Calculated properties

HISS gives CoPd4Zn (P4/mmm, tetragonal) a magnetic moment of 0.48 Bohr magnetons per atom.
PBEsol predicts that FeCo3Ni3 (P6_3/m, hexagonal) has a magnetic moment of 1.33 Bohr magnetons per atom.
HSE06 predicts that Mo6MnFeAl4C4 (Cm, monoclinic) ([010] axis strained uniaxially by +0.8%) has a magnetic moment of 0.19 Bohr magnetons per atom.
MS-PBEl predicts that Cd2NiO3 (P-3m1, trigonal) (parallel spins) has a magnetic moment of 0.33 Bohr magnetons per atom.
HSE06+D3(BJ) predicts that Hf2VS2Se4 (P-3m1) (-1.6% uniaxial strain along [0001]) has a magnetic moment of 0.11 Bohr magnetons per atom.
PBEsol gives VSn2TaO8 (Immm) a magnetic moment of 0.16 Bohr magnetons per atom.
r2SCAN gives chromium(II) sulfide (P6_3/mmc, hexagonal) a magnetic moment of 0.00 Bohr magnetons per atom.
SOGGA gives Zn3PrBi2 (P-3m1) a magnetic moment of 0.42 Bohr magnetons per atom.
HSE06 gives CoMn2TaO6 (P1, triclinic) a magnetic moment of 0.20 Bohr magnetons per atom.
PBEsol gives CuTi (Pm-3m, cubic) (in the CuHf lattice) a magnetic moment of 0.46 Bohr magnetons per atom.
mBEEF gives BaOsFeO6 (P-31m) a magnetic moment of 0.30 Bohr magnetons per atom.
r2SCAN gives IrCoPbO6 (P-31m, trigonal) a magnetic moment of 0.23 Bohr magnetons per atom.
PBEsol gives Fe7Rh3PdNi3 (P4mm, tetragonal) a magnetic moment of 1.49 Bohr magnetons per atom.
r2SCAN gives Mn3Ge (I4/mmm, tetragonal) a magnetic moment of 0.30 Bohr magnetons per atom. Measurements on it find a saturation moment per atom of 0.23 μB (D0_22, 298 K, composition Mn3.4Ge).
AM05+SOC predicts that UWB4 (Cmmm, orthorhombic) ((001) in-plane biaxial strain of +2%) (remark: doubtful) has a magnetic moment of 0.06 Bohr magnetons per atom.
PBEsol predicts that Mn2CoPt2Pd3 (Amm2, orthorhombic) (pressure: 10 GPa) has a magnetic moment of 1.24 Bohr magnetons per atom.
MVS predicts that MnGa4 (Im-3m, cubic) ((110) in-plane biaxial strain of +2%) (remark: not the ground state) has a magnetic moment of 0.17 Bohr magnetons per atom.
TM predicts that RuIr4Ni5 (P3m1, trigonal) has a magnetic moment of 0.26 Bohr magnetons per atom.
HISS gives IrCo5Ag2 (Amm2, orthorhombic) ([001] axis strained by +1%, remaining dimensions unchanged) a magnetic moment of 1.35 Bohr magnetons per atom.
HSE06 predicts that MgCrF5 (C2/c) (spins up-up-down-down) has a magnetic moment of 0.00 Bohr magnetons per atom.
mBEEF gives ScInGaCrO6 (R3) a magnetic moment of 0.30 Bohr magnetons per atom.
HSE06 gives Co2Pt2NiAl5 (Amm2, orthorhombic) ([010] axis strained uniaxially by +2.4%) a magnetic moment of 0.23 Bohr magnetons per atom.
MS-B86bl predicts that RbOsF6 (R-3m, rhombohedral) has a magnetic moment of 0.38 Bohr magnetons per atom.
r2SCAN gives FeGaO4 (P2_1/c, monoclinic) (in the RuGaO4 lattice) a magnetic moment of 0.51 Bohr magnetons per atom.
r2SCAN gives YCrPt6 (P4/mmm, tetragonal) a magnetic moment of 0.36 Bohr magnetons per atom.
SOGGA predicts that Hf5Mn4Cu (P4/mmm, tetragonal) ([110] axis strained by +2.4%, remaining dimensions unchanged) has a magnetic moment of 0.21 Bohr magnetons per atom.
WC predicts that CoPd2 (Cmcm, orthorhombic) (++−− spin pattern) has a magnetic moment of 0.00 Bohr magnetons per atom.
r2SCAN predicts that Eu2CN2Cl2 (C2/m, monoclinic) has a magnetic moment of 2.00 Bohr magnetons per atom.
LDA predicts that CrVNbN3 (I4mm, tetragonal) (in the CrTiNbN3 lattice) has a magnetic moment of 0.24 Bohr magnetons per atom.
DD-RSH-CAM predicts that OsCuC5N6O (I4mm, tetragonal) has a magnetic moment of 0.07 Bohr magnetons per atom.
r2SCAN gives Co2Pb3 (P-3m1, trigonal) a magnetic moment of 0.53 Bohr magnetons per atom.
PBEsol predicts that FeCoNi3 (R3m, rhombohedral) has a magnetic moment of 1.19 Bohr magnetons per atom.